Relaxed structures from a DFT study of W on Si's site at the perfect screw dislocation in Si (Fd-3m)

They can include metastable forms and reference structures, such as a clean host or a free molecule. Learned potentials proposed many of the starting structures, and made any amorphous part.

The defect in the dipole's cell (Si575W, charge -2, net moment 1.4 μB), relaxed in r2SCAN:
576
Lattice="20.3435 -18.8596 1.9249 19.8426 18.8596 -1.9245 0 0 15.3992" pbc="T T T"
Si 28.89 9.808 -0.963
Si 13.275 8.983 -0.717
Si 26.659 9.052 -0.749
Si 13.276 6.623 -0.637
Si 15.498 9.779 -0.563
Si 24.41 13.011 -0.582
Si 17.762 5.876 -0.461
Si 24.442 5.91 -0.532
Si 19.971 9.04 -0.497
Si 22.193 9.845 -0.538
Si 15.493 12.137 -0.539
Si 22.186 12.204 -0.489
Si 17.714 12.938 -0.456
Si 19.981 6.683 -0.449
Si 17.794 3.521 -0.315
Si 17.694 15.294 -0.329
Si 19.907 16.105 -0.299
Si 19.835 18.457 -0.056
Si 15.744 0.361 -0.02
Si 22.282 0.406 -0.02
Si 39.037 0.384 -0.006
Si 13.576 -0.454 0.054
Si 26.656 -0.378 0.1
Si 5.589 0.44 0.079
Si 24.65 -3.513 0.412
Si 13.509 -2.813 0.365
Si 28.757 0.537 0.435
Si 5.482 2.784 0.359
Si 34.513 3.475 0.386
Si 32.298 2.651 0.509
Si 11.322 -3.701 0.647
Si 26.871 -2.706 0.558
Si 7.715 3.505 0.612
Si 11.307 -6.021 0.718
Si 7.708 5.88 0.705
Si 29.151 -6.679 0.845
Si 30.007 6.673 0.842
Si 30.018 9.031 0.918
Si 9.055 -6.69 1.04
Si 9.925 6.647 1.05
Si 9.925 9.009 0.968
Si 31.364 -5.889 1.152
Si 31.371 -3.517 1.208
Si 27.74 3.688 1.236
Si 27.756 6.006 1.165
Si 12.16 9.761 1.175
Si 25.545 9.848 1.222
Si 14.409 5.846 1.335
Si 25.544 12.213 1.29
Si 6.763 -2.665 1.376
Si 12.207 2.678 1.35
Si 16.632 6.646 1.438
Si 23.326 6.702 1.403
Si 16.622 9.004 1.381
Si 23.318 9.061 1.368
Si 18.844 9.807 1.427
Si 14.378 12.913 1.379
Si 4.542 -3.486 1.495
Si 33.593 -2.792 1.514
Si 25.564 2.788 1.549
Si 14.429 3.487 1.492
Si 21.104 5.902 1.484
Si 18.832 12.164 1.466
Si 21.052 12.969 1.459
Si 10.291 -0.55 1.61
Si 18.917 2.735 1.646
Si 21.129 3.546 1.624
Si 21.023 15.324 1.6
Si 33.49 -0.444 1.798
Si 2.185 0.415 1.902
Si 12.413 0.354 1.891
Si 18.988 0.386 1.929
Si 25.496 0.433 1.923
Si 35.707 0.361 1.902
Si 16.785 -0.432 1.97
Si 23.334 -0.383 1.964
Si 6.67 -0.341 2.028
Si 19.146 -16.124 2.173
Si 21.358 -15.309 2.199
Si 21.284 -3.542 2.224
Si 16.837 -2.785 2.197
Si 21.341 -12.954 2.332
Si 19.089 -6.702 2.345
Si 14.625 -3.59 2.297
Si 23.495 -2.728 2.273
Si 35.655 2.705 2.255
Si 4.354 3.571 2.285
Si 16.875 -12.22 2.372
Si 23.56 -12.151 2.41
Si 16.873 -9.862 2.425
Si 23.563 -9.794 2.444
Si 19.094 -9.058 2.385
Si 14.633 -5.944 2.423
Si 21.307 -5.896 2.358
Si 14.652 -13.024 2.461
Si 25.792 -6.633 2.52
Si 10.159 -2.773 2.517
Si 31.154 3.496 2.547
Si 12.411 -9.09 2.621
Si 25.784 -8.988 2.581
Si 12.418 -6.741 2.631
Si 28.044 -3.494 2.587
Si 28.028 -5.864 2.704
Si 8.813 2.861 2.659
Si 31.149 5.858 2.692
Si 8.707 0.555 2.934
Si 28.775 0.595 2.892
Si 28.892 9.837 2.896
Si 7.934 -5.866 3.031
Si 11.059 5.842 3.042
Si 32.507 -6.748 3.075
Si 30.268 -2.773 3.149
Si 28.903 2.905 3.086
Si 26.649 6.745 3.138
Si 13.28 8.984 3.145
Si 26.656 9.093 3.133
Si 7.947 -3.497 3.153
Si 11.063 3.478 3.186
Si 13.285 6.626 3.222
Si 24.436 5.936 3.332
Si 15.502 9.78 3.291
Si 22.192 9.836 3.309
Si 15.493 12.138 3.319
Si 24.407 12.998 3.256
Si 34.715 -3.59 3.429
Si 17.758 5.869 3.389
Si 19.979 6.675 3.401
Si 19.969 9.033 3.352
Si 22.184 12.195 3.357
Si 17.712 12.941 3.4
Si 36.926 -2.785 3.541
Si 3.39 -2.718 3.478
Si 15.57 2.7 3.48
Si 17.788 3.512 3.537
Si 24.451 3.58 3.467
Si 17.688 15.298 3.534
Si 22.244 2.768 3.576
Si 19.899 16.107 3.56
Si 3.227 -0.378 3.821
Si 36.875 -0.432 3.777
Si 26.765 -0.325 3.804
Si 32.527 0.366 3.838
Si 39.078 0.383 3.832
Si 19.809 18.456 3.838
Si 13.396 -0.457 3.942
Si 20.106 -0.4 3.885
Si 5.397 0.433 3.9
Si 15.625 0.358 3.85
Si 22.292 0.42 3.873
Si 22.486 -16.095 4.099
Si 18.027 -15.345 4.135
Si 17.958 -3.568 4.137
Si 20.169 -2.753 4.12
Si 30.418 -0.562 4.066
Si 13.5 -2.802 4.217
Si 5.464 2.791 4.212
Si 34.526 3.492 4.241
Si 18.004 -12.988 4.275
Si 24.682 -12.935 4.337
Si 20.224 -12.181 4.268
Si 20.22 -9.823 4.311
Si 15.758 -6.724 4.337
Si 22.44 -6.659 4.306
Si 17.976 -5.923 4.264
Si 24.644 -3.488 4.256
Si 13.537 -12.235 4.432
Si 15.758 -9.081 4.366
Si 22.442 -9.019 4.354
Si 24.662 -5.852 4.401
Si 26.864 -2.666 4.373
Si 32.307 2.689 4.372
Si 26.906 -12.156 4.508
Si 13.539 -9.883 4.501
Si 26.908 -9.801 4.521
Si 11.265 -3.523 4.464
Si 7.653 3.677 4.497
Si 11.27 -5.897 4.556
Si 7.665 5.996 4.57
Si 29.144 -6.69 4.688
Si 30.02 6.669 4.681
Si 29.138 -9.049 4.762
Si 9.925 9.015 4.816
Si 30.022 9.029 4.761
Si 9.052 -6.661 4.9
Si 9.918 6.659 4.893
Si 31.399 -6.026 4.984
Si 31.416 -3.706 5.021
Si 27.789 5.944 5.016
Si 12.16 9.755 5.043
Si 27.786 3.591 5.08
Si 25.528 9.882 5.083
Si 6.773 -2.698 5.196
Si 12.215 2.648 5.229
Si 14.407 5.835 5.192
Si 16.624 9.001 5.233
Si 23.312 9.068 5.225
Si 25.529 12.233 5.15
Si 14.373 12.914 5.239
Si 4.55 -3.504 5.332
Si 21.101 5.905 5.339
Si 16.631 6.642 5.29
Si 23.318 6.711 5.264
Si 18.847 9.806 5.277
Si 18.839 12.163 5.315
Si 21.06 12.971 5.308
Si 33.597 -2.813 5.356
Si 25.582 2.799 5.395
Si 14.435 3.472 5.351
Si 21.036 15.328 5.447
Si 8.69 0.53 5.456
Si 18.92 2.737 5.499
Si 21.132 3.549 5.484
Si 33.665 -0.455 5.686
Si 6.568 -0.374 5.733
Si 25.687 0.455 5.741
Si 16.808 -0.429 5.785
Si 23.471 -0.364 5.805
Si 2.178 0.411 5.81
Si 19.009 0.388 5.776
Si 35.827 0.357 5.763
Si 12.308 0.324 5.884
Si 19.159 -16.126 6.022
Si 21.37 -15.316 6.048
Si 16.84 -2.781 6.042
Si 14.627 -3.589 6.144
Si 21.299 -3.527 6.077
Si 23.515 -2.712 6.129
Si 35.672 2.699 6.1
Si 4.348 3.567 6.143
Si 21.348 -12.96 6.182
Si 16.883 -12.209 6.224
Si 19.101 -9.048 6.237
Si 19.097 -6.691 6.198
Si 21.316 -5.884 6.209
Si 14.663 -13.01 6.319
Si 23.567 -12.158 6.26
Si 16.88 -9.852 6.277
Si 23.562 -9.802 6.293
Si 14.639 -5.943 6.267
Si 12.411 -9.08 6.444
Si 25.789 -9.022 6.424
Si 12.414 -6.724 6.434
Si 25.784 -6.66 6.361
Si 28 -3.511 6.403
Si 8.82 2.752 6.366
Si 31.149 3.505 6.407
Si 28.007 -5.878 6.544
Si 10.166 -2.879 6.509
Si 30.415 -0.605 6.518
Si 31.146 5.869 6.543
Si 28.893 9.823 6.742
Si 10.271 -0.573 6.786
Si 7.917 -5.858 6.893
Si 30.253 -2.902 6.851
Si 11.041 5.844 6.885
Si 32.507 -6.759 6.959
Si 7.915 -3.494 7.034
Si 28.918 2.847 6.973
Si 11.03 3.476 7.008
Si 26.65 6.75 6.955
Si 13.277 8.974 7.004
Si 26.654 9.092 6.965
Si 13.276 6.616 7.073
Si 15.5 9.776 7.141
Si 24.411 13.01 7.123
Si 17.764 5.877 7.241
Si 24.445 5.93 7.18
Si 19.972 9.04 7.206
Si 22.194 9.846 7.165
Si 15.495 12.134 7.169
Si 22.187 12.204 7.213
Si 17.715 12.936 7.248
Si 34.696 -3.589 7.292
Si 3.412 -2.721 7.321
Si 15.585 2.706 7.338
Si 24.474 3.574 7.327
Si 19.983 6.683 7.255
Si 36.906 -2.784 7.404
Si 22.265 2.765 7.427
Si 17.796 3.523 7.39
Si 17.691 15.291 7.379
Si 19.904 16.104 7.404
Si 32.387 0.296 7.56
Si 3.361 -0.378 7.681
Si 20.154 -0.393 7.739
Si 36.82 -0.438 7.705
Si 15.743 0.365 7.687
Si 22.388 0.419 7.729
Si 39.022 0.376 7.72
Si 28.837 0.603 7.677
Si 19.832 18.456 7.658
Si 13.576 -0.451 7.757
Si 26.711 -0.346 7.783
Si 5.588 0.439 7.781
Si 22.476 -16.096 7.965
Si 18.037 -15.341 7.982
Si 17.965 -3.556 7.988
Si 20.182 -2.746 7.975
Si 18.01 -12.986 8.123
Si 20.227 -12.18 8.115
Si 17.979 -5.913 8.115
Si 24.655 -3.497 8.106
Si 13.512 -2.81 8.067
Si 5.48 2.783 8.061
Si 34.519 3.463 8.079
Si 24.681 -12.938 8.198
Si 20.223 -9.824 8.16
Si 15.759 -9.074 8.218
Si 22.443 -9.019 8.203
Si 15.757 -6.717 8.189
Si 22.441 -6.661 8.155
Si 24.662 -5.861 8.245
Si 26.877 -2.694 8.246
Si 32.303 2.635 8.187
Si 13.533 -12.218 8.282
Si 13.531 -9.855 8.348
Si 11.323 -3.696 8.348
Si 7.714 3.506 8.312
Si 26.897 -12.141 8.406
Si 26.901 -9.792 8.398
Si 11.31 -6.015 8.42
Si 7.706 5.881 8.406
Si 29.129 -6.69 8.534
Si 30.026 6.68 8.537
Si 29.136 -9.049 8.612
Si 30.026 9.037 8.617
Si 9.057 -6.679 8.742
Si 9.922 6.652 8.749
Si 9.92 9.016 8.667
Si 31.361 -5.96 8.828
Si 31.372 -3.613 8.839
Si 27.775 3.702 8.899
Si 27.776 6.017 8.852
Si 12.151 9.777 8.885
Si 25.545 9.853 8.941
Si 14.408 5.848 9.043
Si 25.544 12.217 9.001
Si 6.764 -2.664 9.077
Si 12.205 2.679 9.05
Si 16.631 6.648 9.139
Si 23.326 6.708 9.112
Si 16.622 9.005 9.084
Si 23.318 9.066 9.074
Si 18.844 9.808 9.129
Si 14.37 12.922 9.079
Si 4.544 -3.486 9.198
Si 33.556 -2.792 9.21
Si 14.426 3.489 9.195
Si 21.106 5.903 9.187
Si 18.834 12.164 9.168
Si 21.053 12.969 9.161
Si 10.288 -0.549 9.308
Si 18.925 2.736 9.348
Si 25.614 2.794 9.255
Si 21.138 3.546 9.33
Si 21.024 15.323 9.3
Si 33.323 -0.465 9.601
Si 35.593 0.331 9.635
Si 2.183 0.414 9.607
Si 12.408 0.356 9.59
Si 19.007 0.386 9.627
Si 16.797 -0.43 9.667
Si 6.673 -0.34 9.728
Si 23.54 -0.345 9.718
Si 25.783 0.466 9.759
Si 19.137 -16.13 9.885
Si 21.351 -15.315 9.905
Si 21.319 -3.52 9.93
Si 16.843 -2.783 9.898
Si 21.334 -12.96 10.036
Si 19.104 -6.692 10.047
Si 14.629 -3.587 9.998
Si 23.543 -2.703 9.99
Si 29.255 0.6 10.02
Si 35.616 2.68 9.97
Si 4.354 3.573 9.987
Si 16.878 -12.221 10.072
Si 23.553 -12.159 10.111
Si 16.878 -9.86 10.126
Si 23.554 -9.804 10.144
Si 19.101 -9.052 10.086
Si 14.638 -5.941 10.124
Si 21.326 -5.88 10.061
Si 14.655 -13.029 10.158
Si 25.77 -6.653 10.214
Si 10.157 -2.771 10.217
Si 31.182 3.48 10.239
Si 12.418 -9.084 10.322
Si 25.772 -9.002 10.279
Si 12.422 -6.736 10.332
Si 28 -3.543 10.271
Si 27.996 -5.899 10.397
Si 8.814 2.865 10.358
Si 31.157 5.844 10.385
Si 30.212 -2.77 10.645
Si 8.708 0.558 10.634
Si 28.894 9.827 10.597
Si 7.934 -5.864 10.735
Si 28.94 2.826 10.698
Si 11.057 5.849 10.742
Si 32.493 -6.726 10.791
Si 26.67 6.701 10.847
Si 26.666 9.063 10.839
Si 7.946 -3.496 10.855
Si 11.063 3.483 10.885
Si 13.28 6.64 10.926
Si 13.272 9.003 10.852
Si 24.444 5.925 11.032
Si 15.499 9.787 10.99
Si 22.191 9.838 11.012
Si 15.489 12.145 11.016
Si 24.407 13 10.962
Si 34.692 -3.581 11.129
Si 17.757 5.869 11.088
Si 19.977 6.677 11.1
Si 19.969 9.034 11.052
Si 22.184 12.196 11.059
Si 17.71 12.944 11.098
Si 36.907 -2.782 11.24
Si 3.392 -2.717 11.179
Si 15.568 2.698 11.178
Si 17.785 3.513 11.232
Si 24.471 3.569 11.167
Si 17.684 15.301 11.227
Si 22.259 2.763 11.276
Si 19.898 16.108 11.256
Si 3.236 -0.377 11.52
Si 36.831 -0.429 11.483
Si 15.618 0.356 11.539
Si 39.048 0.38 11.533
Si 19.817 18.458 11.522
Si 13.39 -0.459 11.636
Si 20.136 -0.402 11.572
Si 32.071 0.23 11.633
Si 5.404 0.436 11.599
Si 22.336 0.413 11.561
Si 22.485 -16.095 11.802
Si 17.997 -15.361 11.841
Si 17.965 -3.569 11.835
Si 20.179 -2.754 11.819
Si 27.161 -0.306 11.77
Si 13.496 -2.803 11.915
W 29.721 -0.737 11.889
Si 5.469 2.794 11.911
Si 17.991 -13.001 11.979
Si 24.684 -12.933 12.038
Si 20.214 -12.187 11.97
Si 20.218 -9.827 12.013
Si 15.761 -6.727 12.036
Si 22.45 -6.654 12.011
Si 17.98 -5.924 11.963
Si 24.688 -3.473 11.967
Si 34.453 3.439 11.95
Si 13.54 -12.243 12.13
Si 15.758 -9.084 12.066
Si 22.442 -9.018 12.056
Si 24.677 -5.843 12.107
Si 26.941 -2.681 12.134
Si 32.218 2.602 12.107
Si 26.908 -12.149 12.209
Si 13.54 -9.889 12.2
Si 26.911 -9.793 12.221
Si 11.263 -3.525 12.164
Si 7.656 3.683 12.197
Si 11.269 -5.901 12.256
Si 7.669 6.003 12.27
Si 29.137 -6.672 12.386
Si 30.014 6.63 12.379
Si 29.142 -9.033 12.463
Si 9.927 9.031 12.515
Si 30.015 8.999 12.458
Si 9.052 -6.668 12.601
Si 9.922 6.671 12.593
Si 31.364 -5.907 12.661
Si 31.374 -3.541 12.686
Si 27.809 5.815 12.705
Si 12.148 9.813 12.736
Si 27.825 3.414 12.796
Si 25.533 9.867 12.781
Si 25.531 12.223 12.85
Si 6.773 -2.697 12.896
Si 12.214 2.648 12.927
Si 14.407 5.834 12.887
Si 16.622 9.003 12.929
Si 23.313 9.063 12.923
Si 14.37 12.931 12.932
Si 4.55 -3.502 13.035
Si 14.434 3.471 13.047
Si 21.1 5.904 13.034
Si 16.63 6.643 12.987
Si 23.319 6.705 12.959
Si 18.845 9.807 12.975
Si 18.838 12.165 13.012
Si 21.059 12.973 13.007
Si 33.584 -2.776 13.054
Si 25.581 2.728 13.086
Si 21.035 15.33 13.143
Si 8.692 0.532 13.156
Si 18.913 2.735 13.191
Si 21.126 3.548 13.172
Si 6.572 -0.373 13.433
Si 33.549 -0.42 13.355
Si 18.989 0.383 13.443
Si 35.743 0.361 13.448
Si 16.795 -0.436 13.466
Si 23.45 -0.389 13.515
Si 2.184 0.414 13.501
Si 25.675 0.379 13.453
Si 12.308 0.324 13.581
Si 19.148 -16.129 13.723
Si 21.362 -15.318 13.747
Si 16.834 -2.787 13.735
Si 14.621 -3.596 13.841
Si 21.297 -3.54 13.777
Si 23.514 -2.733 13.83
Si 35.65 2.7 13.8
Si 4.351 3.572 13.841
Si 21.345 -12.962 13.881
Si 16.857 -12.234 13.926
Si 19.089 -9.062 13.937
Si 19.091 -6.704 13.899
Si 21.31 -5.896 13.911
Si 14.63 -13.051 14.022
Si 23.565 -12.158 13.959
Si 16.866 -9.872 13.978
Si 23.564 -9.802 13.993
Si 14.633 -5.951 13.964
Si 12.403 -9.096 14.143
Si 25.791 -9.018 14.126
Si 12.408 -6.737 14.133
Si 25.792 -6.656 14.069
Si 28.038 -3.523 14.14
Si 8.822 2.754 14.065
Si 31.092 3.468 14.138
Si 10.165 -2.88 14.209
Si 28.02 -5.882 14.265
Si 31.12 5.837 14.256
Si 30.266 -0.45 14.413
Si 10.273 -0.574 14.486
Si 32.482 -6.678 14.645
Si 7.917 -5.862 14.592
Si 30.255 -2.783 14.591
Si 11.042 5.846 14.582
Si 26.661 6.695 14.633
Si 7.915 -3.497 14.733
Si 11.032 3.478 14.706
Si 28.894 2.719 14.79
Si 34.696 -3.574 14.975
Si 3.41 -2.718 15.02
Si 15.584 2.703 15.034
Si 24.461 3.551 15.002
Si 36.909 -2.777 15.095
Si 22.243 2.758 15.115
Si 32.355 0.321 15.294
Si 3.362 -0.375 15.375
Si 20.079 -0.405 15.412
Si 36.839 -0.427 15.351
Si 22.481 -16.092 15.66
Si 18.02 -15.345 15.679
Si 17.949 -3.568 15.683
Si 20.161 -2.757 15.664
Si 18.002 -12.991 15.822
Si 20.221 -12.184 15.813
Si 17.966 -5.925 15.812
Si 24.685 -12.932 15.896
Si 20.219 -9.829 15.859
Si 15.746 -9.088 15.916
Si 22.44 -9.025 15.902
Si 15.746 -6.729 15.887
Si 22.437 -6.669 15.857
Si 13.51 -12.241 15.985
Si 13.518 -9.874 16.047
Si 24.659 -5.87 15.951
Si 26.902 -12.133 16.106
Si 26.909 -9.782 16.099
Si 29.147 -9.04 16.32
